First-principles data

With r2SCAN+rVV10, we obtain for LaAsTe(101) on Cu2CdGeTe4(001) a work of separation of 0.45 J/m², a shortest distance across of 2.56 Å and an interface dipole of -0.53 eV.

Calculations on BaSiN2(010) on cubic GaN(110) with r2SCAN+rVV10 yield a work of separation of 1.05 J/m², a shortest distance across of 2.26 Å and an interface dipole of -4.30 eV.

With r2SCAN+rVV10, we obtain for NdMg2(111) on NdB6(111) a work of separation of 2.48 J/m², a shortest distance across of 2.78 Å and a contact potential of -0.79 eV.

With r2SCAN+rVV10, we obtain for the Sb(0001)/ZrSiO4(101) interface (remark: this method failed a lab check: a work of adhesion's change between two substrates) a work of separation of 0.43 J/m², a work of adhesion (at most twice the metal's surface energy) of 0.43 J/m² and a contact angle of 64 degrees.

With r2SCAN+rVV10, we obtain for Fm-3m InTe(111) on R-3m RbNdSe2(0001) (remark: this method failed a lab check: work of separation) a work of separation of 0.32 J/m².

With r2SCAN+rVV10, we obtain for Au(001) on Sr2TiO4(001) (K2NiF4 structure) (remark: this method failed a lab check: a work of adhesion's change between two substrates) a work of separation of 0.89 J/m², a work of adhesion (at most twice the metal's surface energy) of 0.89 J/m² and a contact angle of 111 degrees.

Calculations on Lu(10-10) on RbLaO2(10-14) with r2SCAN+rVV10 (remark: this method failed a lab check: work of separation) yield a work of separation of 0.96 J/m².

With r2SCAN+rVV10, we obtain for NiAl(110) on Li2O(111) (antifluorite structure) (remark: this method failed a lab check: a work of adhesion's change between two substrates) a work of separation of 0.51 J/m², a work of adhesion (at most twice the metal's surface energy) of 0.51 J/m² and a contact angle of 138 degrees.

With r2SCAN+rVV10, we obtain for Pa(110) on CaZn2As2(0001) (remark: this method failed a lab check: work of separation) a work of separation of 1.86 J/m².

Calculations on HgF2(110) on Bi2O2Se(103) with r2SCAN+rVV10 yield a work of separation of 1.16 J/m², a shortest distance across of 2.12 Å and an interface dipole of 0.72 eV.

With r2SCAN+rVV10, we obtain for cubic TaN(100) on SrP(10-10) (remark: this method failed a lab check: work of separation) a work of separation of 1.61 J/m².

Calculations on TiC(100) on Cs2S(001) with r2SCAN+rVV10 (remark: this method failed a lab check: work of separation) yield a work of separation of 0.44 J/m².

With r2SCAN+rVV10, we obtain for the Au(111)/CoSi2(110) interface a work of separation of 2.65 J/m², a work of adhesion (at most twice the metal's surface energy) of 2.45 J/m², a contact angle of 0 degrees and a spacing of 2.12 Å.

Calculations on P63/mmc Zr(10-11) on Pnnm InS(101) with r2SCAN+rVV10 (remark: this method failed a lab check: work of separation) yield a work of separation of 3.05 J/m².

Calculations on Nb2AlC(0001) on Ti5Al2C3(0001) with r2SCAN+rVV10 yield a work of separation of 5.13 J/m², a shortest distance across of 2.87 Å and a contact potential of 0.59 eV.

Calculations on R3m NiS(02-21) on F-43m ZnS(110) with r2SCAN+rVV10 (remark: this method failed a lab check: work of separation) yield a work of separation of 0.62 J/m².

Calculations on F-43m SiGe(110) on P63/mmc AgCoO2(10-10) with r2SCAN+rVV10 yield a work of separation of 1.67 J/m², a shortest distance across of 1.70 Å and an interface dipole of 0.11 eV.

With r2SCAN+rVV10, we obtain for hexagonal BN(0001) on CsAu(110) a work of separation of 0.33 J/m², a shortest distance across of 3.44 Å and an interface dipole of -0.03 eV.

Calculations on CuInTe2(110) on cubic CuI(110) with r2SCAN+rVV10 yield a work of separation of 0.68 J/m², a shortest distance across of 2.50 Å and an interface dipole of 0.08 eV.

With r2SCAN+rVV10, we obtain for the Zn(0001)/CeO2(111) interface (remark: this method failed a lab check: a work of adhesion's change between two substrates) a work of separation of 0.96 J/m², a work of adhesion (at most twice the metal's surface energy) of 0.96 J/m² and a contact angle of 48 degrees.

With r2SCAN+rVV10, we obtain for WTe2(001) on Au(111) a work of separation of 0.79 J/m², a shortest distance across of 2.74 Å and a contact potential of -0.54 eV.

With r2SCAN+rVV10, we obtain for CoB(001) on La2Si2O7(001) (remark: this method failed a lab check: work of separation) a work of separation of 1.44 J/m².

With r2SCAN+rVV10, we obtain for Cr2AlC(10-10) on AlSb(110) (remark: this method failed a lab check: work of separation) a work of separation of 1.25 J/m².

Calculations on LuRh2(111) on TiSe2(0001) with r2SCAN+rVV10 yield a work of separation of 2.16 J/m², a shortest distance across of 2.40 Å and a contact potential of -1.65 eV.